Simulation summary

Within transition-state theory on rev-vdW-DF2//r²SCAN+rVV10 (no better than guessing on published processes), the initial uptake of MoO2Cl2 after the inhibitor butyl(dimethylamino)dimethylsilane (100 Pa; a full layer wherever it stays) on pair of bare Mo(110) and, as its reference, amorphous SiO2 with 4.1 OH/nm² (P_prec = 10 Pa) (remark: this method missed its lab check on sticking probabilities; first steps on ideal surfaces, not a film's selectivity; one patch of a glass that a learned potential made; the slab has a lower form; this approach missed its lab check on selectivity; uptake on Mo(110) is rough; uptake on SiO2 may be too high) is found to have a log10[uptake rate on Mo(110) / uptake rate on SiO2] at 250 °C of 9.7 and a log10[uptake rate on Mo(110) / uptake rate on SiO2] at 400 °C of 8.5.